First-principles data

crystal & space group & system & functional & result \\
\hline
BaPdP(11-20) & P6$_{3}$/mmc, No. 194 & 4.2 Å thick film & DFT-PBEsol & surface energy 0.92 J/m² \\
VGa2Al8 & P-1 & - & DFT-PBEsol & lattice constant a 3.829 Å; lattice constant b 6.539 Å; lattice constant c 7.340 Å; density 3.895 g/cm³; mean distance to the nearest neighbour 2.717 Å; shortest distance between two atoms 2.692 Å \\
Sr$_{2}$ScO$_{3}$F(100) & P4/nmm, No. 129 & 10.1 Å thick film & SOGGA & ionization energy 3.94 eV \\
La2SnI2 & R-3m & Y substituting for La, 1 in 14 & HSE06+D3(BJ) & substitution energy 0.20 eV \\